DFT results

Compound	System	Theory	Remark	Result
an O vacancy near the interface of SiO2 on the polar faces of GaN	2.5 Å into the amorphous SiO2 from interface 1, the Ga face, (0001), of GaN against SiO2	HISS	one site in one model; the defect moves or rebonds away from this site; the same calculation in HSE06 missed its lab check	(+2/0) charge transition level above the VBM of GaN 2.12 eV
O interstitial defect near the Al₂SiO₅–GaN(0001) interface	3.1 Å into the amorphous Al2SiO5 from interface 2, the N face, (000-1), of GaN against Al2SiO5, bonded to 1 Al + 1 O at charge +1, bonded to 1 Al + 1 Si at charge -2	HISS	one site in one model; the same calculation in HSE06 missed its lab check	(+1/0) charge transition level above the VBM of GaN 0.66 eV
C on Ga's site with added H near the interface of Al2O3 on GaN(0001)	5.9 Å inside GaN from interface 1, Al₂O₃/GaN on the (0001) Ga face	HSE06	one site in one model; the passivant doesn't stay bonded at the defect; this method missed its lab check	(+2/0) charge transition level above the VBM of GaN 2.19 eV
P_Si substituent at a Si dangling-bond site with three N back-bonds near the Si₃N₄/polar-GaN interfaces	5.1 Å deep in a-Si₃N₄ on N-face GaN (000-1), interface 2	HISS	one site in one model; the same calculation in HSE06 missed its lab check	(0/-1) charge transition level above the VBM of GaN 3.69 eV
interstitial hydrogen close to the interface between pseudomorphic Al₀.₅Ga₀.₅N and GaN(0001)	2.4 Å into the Al0.5Ga0.5N from interface 1, the Ga face, (0001), of GaN against Al0.5Ga0.5N, bonded to 1 N at charge +1, bonded to 1 Al + 2 Ga at charge -1	HSE06	one site in one model; this method missed its lab check	(+1/-1) charge transition level above the VBM of GaN 2.71 eV; E_c − E(+1/-1), GaN 0.50 eV; (+1/-1) charge transition level above the VBM of Al₀.₅Ga₀.₅N 3.01 eV; E_c − E(+1/-1), Al₀.₅Ga₀.₅N 1.14 eV